Computed values

According to DLPNO-CCSD(T)/CBS//B3LYP-D4 plus ωB97M-V/SMD solvation, the aqueous cleavage of the Si-N bond of Si(NH2)3-NH2 (a cluster model of silicon nitride) by NH3 (3 further explicit waters, etchant at 1 mol/L, associative path) (remark: this method missed its lab check; the change with temperature is unreliable; ωB97M-V's Si-N barriers are far below those from measured etch rates) has a log10 of the Eyring rate per bond in s⁻¹ (80 °C, 1 mol/L of etchant) of -0.3. According to PBE0-D3(BJ)/SMD//B3LYP-D4, the splitting of the Si–Si bond of the Si model cluster SiH3-SiH3 on reaction with the HF2⁻ anion under aqueous conditions (4 further explicit waters, etchant at 1 mol/L, associative path) (remark: this method missed its lab check; the change with temperature is unreliable) has a log10 of the Eyring rate per bond in s⁻¹ (80 °C, 1 mol/L of etchant) of -2.9. According to ωB97M-V/C-PCM//B3LYP-D4, the aqueous oxidation of the Si-Sb bond of SiH2(OH)-SbH2 (a cluster model of antimony-doped silicon) by peracetic acid (3 further explicit waters, etchant at 1 mol/L, multistep oxidation) (remark: this method missed its lab check) has a log10 of the Eyring rate per bond in s⁻¹ (25 °C, 1 mol/L of etchant) of -3.8. According to LC-ωPBE-D3(BJ)/SMD//B3LYP-D4, the aqueous cleavage of the Si-Si bond of SiH(OH)-Si on an edge of a ten-atom cage cut from silicon and capped with H, as on a (100) face (a cluster model of silicon) by F⁻ with NH4⁺ (3 further explicit waters, etchant at 1 mol/L, its parts already together, associative path) (remark: this method missed its lab check; the change with temperature is unreliable; B3LYP-D4 and ωB97M-V disagree, so the saddle may be misplaced) has a log10 of the Eyring rate per bond in s⁻¹ (80 °C, 1 mol/L of preassociated etchant) of 1.2. According to PBE0-D3(BJ)/SMD//B3LYP-D4, Si-Si bond cleavage in SiF3-Si(OH)3 (a cluster model of silicon) by HF in aqueous solution (3 further explicit waters, etchant at 1 mol/L, associative path) (remark: this method missed its lab check; the change with temperature is unreliable) has a log10 of the Eyring rate per bond in s⁻¹ (80 °C, 1 mol/L of etchant) of -3.6. According to PBE0-D3(BJ)/SMD//B3LYP-D4, the aqueous cleavage of the Ge-O bond of Ge(GeH3)(OH)2-OGeH3 (a cluster model of germanium's native oxide) by H2O2 (keeping its O-O bond) (3 further explicit waters, etchant at 1 mol/L, associative path) (remark: this method missed its lab check; the change with temperature is unreliable) has a log10 of the Eyring rate per bond in s⁻¹ (80 °C, 1 mol/L of etchant) of -0.3. According to r2SCAN-D4/SMD//B3LYP-D4, H3PO4-promoted hydrolysis by water of the Si-O bond of a SiH(CH3)2-OSiH3 model cluster (silylated oxide or low-k film), aqueous (3 further explicit waters, etchant at 1 mol/L, associative path) (remark: this method missed its lab check; the change with temperature is unreliable) has a log10 of the Eyring rate per bond in s⁻¹ (80 °C, 1 mol/L of etchant) of -2.4 and a log10 of the Eyring rate per bond in s⁻¹ (160 °C, 1 mol/L of etchant) of -1.4. According to LC-ωPBE-D3(BJ)/SMD//B3LYP-D4, the aqueous cleavage of the Si-H bond of SiH-H on an edge of a ten-atom cage cut from silicon and capped with H, as on a (100) face (a cluster model of silicon) by water (helped by H3PO4) (3 further explicit waters, etchant at 1 mol/L, direct path with no adduct) (remark: this method missed its lab check; the change with temperature is unreliable) has a log10 of the Eyring rate per bond in s⁻¹ (80 °C, 1 mol/L of etchant) of -8.7 and a log10 of the Eyring rate per bond in s⁻¹ (160 °C, 1 mol/L of etchant) of -6.7.